Formula  System  Theory  Remark  Result
OH-terminated amorphous HfO2 (6.7 OH nm⁻²)  Si atom (in C3H7Cl2Si; bonded to C and 2 Cl, and to O of the surface) of reacted Si(nPr)Cl3 (split into C3H7Cl2Si (on O) and Cl (on Hf)), at a coverage of 0.84/nm²  r2SCAN ΔSCF on r2SCAN+rVV10 geometries  its lab check passed, but had no case like this; one small patch, and a learned potential made the glass; other products may be lower  BE(Si 2p3/2) relative to E_vac of the surface prior to adsorption (single-line experimental calibration) 107.01 eV
gas-phase dissociative electron attachment e⁻ + IrCp(cod) → Ir(cod) + Cp⁻  cod: 1,5-cyclooctadiene  B2GP-PLYP-D3(BJ)//ωB97X-D3(BJ)  not checked against measurements  thermochemical threshold at 0 K 3.38 eV
an isolated pair of neutral Rh and Tl atoms  lowest electronic state found, head-on collision, by centre-of-mass energy  scalar-relativistic LDA  not checked against measurements  internuclear separation at closest approach for E = 300 eV 0.994 Å; internuclear separation at closest approach for E = 1000 eV 0.748 Å; internuclear separation at closest approach for E = 3000 eV 0.550 Å
Al/Au(111) (single adatom)  -  r2SCAN+rVV10  this method missed its lab check on metal adatoms  adsorption energy relative to the free atom (negative = bound) -3.529 eV